Calculated properties

We ran r²SCAN molecular dynamics on the recoil ejection of Si(NH2) from the surface of Si(100)-(2×1), with one NH2 and one H on each dimer, and every NH2 on the same side of the row (kick along the outward normal to the group Si(NH2) as a whole, which has 3 Si-Si bonds to the surface and whose Si lies 2.25 Å below the highest atom, 1.18 nm² cell at 0 K, one trajectory after a recoil of 8.5 eV) and found that its sphere-integrated magnetic moment on the Si(NH<sub>2</sub>) fragment after 107.12 fs is 0.16 μ_B and its sphere-integrated magnetic moment on the Si(NH<sub>2</sub>) fragment after 137.97 fs is 0.24 μ_B.